First-principles data

- Au4In3Sn3 (space group No. 8): r2SCAN interband ε2 (3 eV) 9.2, interband ε2 (5 eV) 4.1
- Sr12Zn2Co6O25 (space group No. 12): r2SCAN+U volume 13.3 Å³/atom
- C6H20CuN10 (space group No. 2): r2SCAN+rVV10 mean Bader basin volume (Cu) 10.4 Å³, mean Bader basin volume (C) 8.0 Å³, mean Bader basin volume (N) 13.3 Å³, mean Bader basin volume (H) 5.1 Å³
- Ba6Ni5O15 (space group No. 155): r2SCAN+U hole mass (in the ab plane) 22 m_e, hole mass (along c) 19 m_e
- C4H10Al3FNO13P3 (space group No. 2): r2SCAN+rVV10 electron mass (at 3° from [011]) 0.68 m_e, electron mass (at 10° from [1−11]) 0.71 m_e, electron mass (at 24° from [11−1]) 1.0 m_e
- K2DyBiS4 (space group No. 10): r2SCAN+rVV10 electron density of states mass 0.67 m_e, effective density of conduction states at 300 K 1.4e+19 per cm³, distance to the next conduction band 0.35 eV, hole mass 1.1 m_e, hole density of states mass 2.3 m_e, effective density of valence states at 300 K 8.9e+19 per cm³
- Sc6Ge2SbTe3 (space group No. 12): r2SCAN electrons per atom (filled shells, Te 5p) 4.7, band centre from the Fermi level (filled shells, Te 5p) -3.87 eV
- Y2AgIn2 (space group No. 127): r2SCAN calculated band gap 0.00 eV